First-principles data

r2SCAN+U predicts that NaV4O8 in I-4 (element: Na) has a mean binding energy Eb of the Na atoms of 2.84 eV, an average voltage for complete sodium deintercalation of 2.84 V, a volume expansion on Na insertion, relative to the empty host of -0.4 %, an energy above competing phases after complete Na removal of 54 meV atom⁻¹ and a strain ε_max on complete Na removal of 0.3 %.